First-principles data

ωB97M-V//ωB97X-D3(BJ) run on gas-phase dissociation InH2(NHMe)⁻ → InH(NHMe)⁻ + H (remark: not checked against measurements) finished: dissociation energy at 0 K = 1.84 eV
r2SCAN ΔSCF run on 2H-tungsten(IV) selenide, Cl_Se–V_Se pair, 2H polytype, at the measured lattice, charge +1, atom: W with 1 Cl at 2.43 Å and 4 Se at 2.52 to 2.53 Å, 2.4 Å from the defect (remark: such values missed their lab check, which had only other elements) finished: core-level W 4f binding-energy shift (relative to the perfect crystal) = 0.66 eV, initial-state part of the W 4f shift (relative to the perfect crystal) = 0.72 eV, final-state (screening) part of the W 4f shift (relative to the perfect crystal) = -0.06 eV
r2SCAN meta-GGA run on monoclinic ZrO2 (P21/c), Al on Zr's site next to a vacancy of O, in its lowest form at each charge (remark: not checked against measurements) finished: relaxation volume (charge +1, Fermi level at the valence band top) = -3.4 Å³, relaxation volume (charge +1, Fermi level at the conduction band bottom) = -3.3 Å³, slope of the formation energy with tensile biaxial strain in the (001) plane (charge +1, Fermi level at the valence band top) = 162 meV/%, slope of the formation energy with tensile strain under uniaxial stress along [100] (charge +1, Fermi level at the valence band top) = 34 meV/%
scalar-relativistic r2SCAN run on neutral V atom interacting with a neutral Ru atom in vacuum, lowest electronic state found, unrestricted calculation (remark: spin-contaminated, so the true ground state's may differ) finished: net number of unpaired spins (1.8 Å apart) = 1